Calculated properties

H abstraction from adsorbed BH$_{2}$OC(CF$_{3}$)(CHC(CF$_{3}$)(O)), giving BHOC(CF$_{3}$)(CHC(CF$_{3}$)(O))* + H*, on Cu(111) by RPBE//rev-vdW-DF2 (remark: the reactant is unbound in this method, so this means little) → activation energy from the adsorbed reactant 0.42 eV
Rh(CH$_{2}$CHCH$_{2}$)$_{3}$(a) → Rh(CH$_{2}$CHCH$_{2}$)$_{2}$(a) + CH$_{2}$CHCH$_{2}$(a) on the rhodium (111) surface by optB88-vdW//rev-vdW-DF2 (remark: the same calculation in rev-vdW-DF2 missed its lab check; it probably has a faster way to split; the saddle is mainly another motion than the bond's breaking) → activation energy from the adsorbed reactant 0.46 eV, apparent activation energy relative to the gas-phase reactant -0.88 eV
the reaction Rh(C2H5)F2* → Rh(C2H5)F* + F* on Al/Rh-terminated RhAl(110) by RPBE//rev-vdW-DF2 → activation energy from the adsorbed reactant 0.50 eV
loss of one H atom from adsorbed HCOOH to the Mo(110) surface, leaving COOH* and H*, at a fluorine precoverage of 10.7 atoms per nm², periodic surface cell of 1.12 square nanometres by optB88-vdW//rev-vdW-DF2 (remark: the same calculation in rev-vdW-DF2 missed its lab check on clean surfaces' barriers; the layer rearranges into a higher form than its reference, and a lower one may exist; the layer has a lower arrangement that the search missed; the barrier may be too high, as the path starts above the reactants' lowest state) → activation energy from the adsorbed reactant 0.51 eV, activation energy of the reverse reaction from the separately adsorbed products 1.03 eV
splitting of chemisorbed SiI$_{3}$N(CH$_{3}$)$_{2}$ into adsorbed SiI$_{2}$N(CH$_{3}$)$_{2}$ and an iodine adatom on Si-terminated NbSi$_{2}$(10$\bar{1}$2) by rev-vdW-DF2 (remark: this method missed its lab check; further bonds break past the saddle) → activation energy from the adsorbed reactant 0.07 eV, apparent activation energy relative to the gas-phase reactant -1.02 eV
H abstraction from adsorbed BH$_{2}$OC(CH$_{3}$)(CHC(CH$_{3}$)(O)), giving BHOC(CH$_{3}$)(CHC(CH$_{3}$)(O))* + H*, on Co(0001) by r2SCAN+rVV10//rev-vdW-DF2 (remark: the same calculation in rev-vdW-DF2 missed its lab check) → activation energy from the adsorbed reactant 0.44 eV, apparent activation energy relative to the gas-phase reactant -1.46 eV
the reaction ring-C6* → chain-C6* on Si-terminated NiSi2(111), chain-C6: a chain of bare carbon atoms, ring-C6: a ring of bare carbon atoms by RPBE//rev-vdW-DF2 (remark: the surface itself rearranges) → activation energy from the adsorbed reactant 0.63 eV
reaction Al(N(CH3)2)* → Al* + N(CH3)2* on Al/Ni-terminated NiAl(110) precovered with 6.4 O per nm², periodic surface cell of 0.94 square nanometres by RPBE//rev-vdW-DF2 (remark: the surface itself rearranges; the search may have missed a lower arrangement of the layer) → activation energy from the adsorbed reactant 1.71 eV, activation energy of the reverse reaction from the separately adsorbed products 0.46 eV, transition-state energy relative to that on the clean surface, both referenced to the gas phase -0.55 eV
H-transfer step from adsorbed CH$_{2}$CH$_{2}$OH to the Ru(0001) surface, CH$_{2}$CH$_{2}$OH* → CH$_{2}$CHOH* + H* by optB88-vdW//rev-vdW-DF2 (remark: the same calculation in rev-vdW-DF2 missed its lab check) → activation energy from the adsorbed reactant 0.57 eV
H-transfer step from adsorbed CH$_{2}$OH to the Pt(111) surface, CH$_{2}$OH* → CHOH* + H* by RPBE//rev-vdW-DF2 → activation energy from the adsorbed reactant 0.65 eV
decomposition of chemisorbed or physisorbed SiHI$_{2}$ to surface-bound SiHI and I on Ni/Si-terminated NiSi(111) by optB88-vdW//rev-vdW-DF2 (remark: the same calculation in rev-vdW-DF2 missed its lab check) → activation energy from the adsorbed reactant 0.10 eV
reaction (Cp)* → CHCHCHCHCH* on Si-terminated TaSi2(10-12) by RPBE//rev-vdW-DF2 → activation energy from the adsorbed reactant 1.18 eV
SiHCl$_{3}$* → SiHCl$_{2}$* + Cl* on Si-terminated HfSi(210) (b < c < a) by RPBE//rev-vdW-DF2 (remark: the barrier may be too low, as DFT didn't follow the whole path; it probably has a faster way to split) → activation energy from the adsorbed reactant 0.07 eV, apparent activation energy relative to the gas-phase reactant -0.45 eV
reaction Ti(N(CH3)2)2CpN* → Ti(N(CH3)2)CpN* + N(CH3)2* on N/Ti-terminated TiN(100) by r2SCAN+rVV10//rev-vdW-DF2 (remark: the same calculation in rev-vdW-DF2 missed its lab check; the saddle has no imaginary mode on a rigid slab; the barrier may be too low, as DFT didn't follow the whole path) → activation energy from the adsorbed reactant 0.48 eV
the reaction SiHN(CH3)2* → N(CH3)2* + SiH* on Si-terminated tetragonal MoSi2(112) by r2SCAN+rVV10//rev-vdW-DF2 (remark: the same calculation in rev-vdW-DF2 missed its lab check; the surface itself rearranges) → activation energy from the adsorbed reactant 0.10 eV
the reaction Al(iPr-amd)I2* → AlI2* + iPr-amd* on Al/Co-terminated CoAl(110), iPr-amd: N,N'-diisopropylacetamidinate by r2SCAN+rVV10//rev-vdW-DF2 (remark: the same calculation in rev-vdW-DF2 missed its lab check; an adsorbate has partly split; only an estimate, as no saddle converged; the slab's lower magnetic state isn't used; further bonds break past the saddle) → activation energy from the adsorbed reactant 3.80 eV
splitting of chemisorbed SiH$_{3}$I into adsorbed SiH$_{2}$I and a hydrogen adatom on Si-terminated CoSi$_{2}$(111) by r2SCAN+rVV10//rev-vdW-DF2 (remark: the same calculation in rev-vdW-DF2 missed its lab check; the saddle is mainly another motion than the bond's breaking) → activation energy from the adsorbed reactant 0.24 eV, apparent activation energy relative to the gas-phase reactant -0.15 eV
the reaction CHNH* → CNH* + H* on Mo/N-terminated β-Mo2N(001) by optB88-vdW//rev-vdW-DF2 (remark: the same calculation in rev-vdW-DF2 missed its lab check) → activation energy from the adsorbed reactant 0.65 eV
SiBrCl$_{3}$(ads) → SiCl$_{3}$(ads) + Br(ads) on Si-terminated tetragonal WSi$_{2}$(112) by RPBE//rev-vdW-DF2 (remark: the reactant is unbound in this method, so this means little) → activation energy from the adsorbed reactant 0.63 eV
reaction AlCpCl2* → AlCl2* + (Cp)* on Al-terminated RuAl(100) by RPBE//rev-vdW-DF2 (remark: the saddle has no imaginary mode on a rigid slab; close to its periodic image, so may depend on the cell's size; the saddle is mainly another motion than the bond's breaking) → activation energy from the adsorbed reactant 0.91 eV, apparent activation energy relative to the gas-phase reactant -0.33 eV
scission of Al(CH$_{3}$)BrCl* into Al(CH$_{3}$)Cl* and Br* on γ-TiAl(110) terminated by Al by optB88-vdW//rev-vdW-DF2 (remark: the same calculation in rev-vdW-DF2 missed its lab check) → activation energy from the adsorbed reactant 0.13 eV, apparent activation energy relative to the gas-phase reactant -1.64 eV
SiH$_{2}$CH$_{3}$* → SiHCH$_{3}$* + H* on Si-terminated TiSi(210) (b < c < a) by rev-vdW-DF2 (remark: this method missed its lab check) → activation energy from the adsorbed reactant 0.26 eV
scission of SiF$_{2}$I* into SiFI* and F* on Si-terminated MnP-type RhSi(011) (cell axes ordered b < a < c) by r2SCAN+rVV10//rev-vdW-DF2 (remark: the same calculation in rev-vdW-DF2 missed its lab check) → activation energy from the adsorbed reactant 0.32 eV
the reaction SiHOC(CH3)(CHC(CH3)(O))* → SiOC(CH3)(CHC(CH3)(O))* + H* on Ru/Si-terminated CsCl-type RuSi(110) by RPBE//rev-vdW-DF2 → activation energy from the adsorbed reactant 0.79 eV